Q: What does scalar-relativistic r2SCAN give for the isolated neutral Al–Cu diatomic system (lowest electronic state found, spin-unrestricted)?
A: The expectation value of S² (1.1 Å apart) is 2.02, the expectation value of S² (1.2 Å apart) is 2.02, the expectation value of S² (1.3 Å apart) is 2.02, the expectation value of S² (1.4 Å apart) is 2.02, the expectation value of S² (1.5 Å apart) is 0.00 and the expectation value of S² (1.6 Å apart) is 0.00.

Q: What does scalar-relativistic r2SCAN give for an isolated pair of neutral O and La atoms (lowest electronic state found, spin-unrestricted)?
A: The expectation value of S² (0.6 Å apart) is 0.76, the expectation value of S² (0.7 Å apart) is 0.76, the expectation value of S² (0.8 Å apart) is 0.76, the expectation value of S² (0.9 Å apart) is 0.75, the expectation value of S² (1 Å apart) is 0.75 and the expectation value of S² (1.1 Å apart) is 0.75.

Q: What does scalar-relativistic r2SCAN give for an isolated pair of neutral Cl and Zn atoms (lowest electronic state found, spin-unrestricted)?
A: The expectation value of S² (0.2 Å apart) is 3.76, the expectation value of S² (0.25 Å apart) is 3.76, the expectation value of S² (0.3 Å apart) is 0.76, the expectation value of S² (0.35 Å apart) is 0.76, the expectation value of S² (0.4 Å apart) is 3.75 and the expectation value of S² (0.45 Å apart) is 3.75.

Task: estimate the scalar-relativistic r2SCAN result for the isolated neutral Li–Ar diatomic system (lowest electronic state found, spin-unrestricted).
Answer: expectation value of S² (3.25 Å apart) 0.75

Task: estimate the scalar-relativistic r2SCAN result for the isolated neutral Fe–Sb diatomic system (lowest electronic state found, spin-unrestricted).
Answer: expectation value of S² (2.2 Å apart) 8.87

Task: estimate the scalar-relativistic r2SCAN result for the isolated neutral Al–Se diatomic system (lowest electronic state found, spin-unrestricted) (remark: the basis may hold a barely bound electron too tightly).
Answer: expectation value of S² (0.6 Å apart) 0.76

Task: estimate the scalar-relativistic r2SCAN result for an isolated pair of neutral H and Ag atoms (lowest electronic state found, spin-unrestricted).
Answer: expectation value of S² (0.25 Å apart) 0.00, expectation value of S² (0.3 Å apart) 0.00, expectation value of S² (0.35 Å apart) 0.00, expectation value of S² (0.4 Å apart) 0.00, expectation value of S² (0.45 Å apart) 0.00 and expectation value of S² (0.5 Å apart) 0.00

Task: estimate the scalar-relativistic r2SCAN result for the isolated neutral Ca–La diatomic system (lowest electronic state found, spin-unrestricted).
Answer: expectation value of S² (0.6 Å apart) 3.76, expectation value of S² (0.7 Å apart) 0.75, expectation value of S² (0.8 Å apart) 0.75, expectation value of S² (0.9 Å apart) 0.76, expectation value of S² (1 Å apart) 3.76 and expectation value of S² (1.1 Å apart) 3.77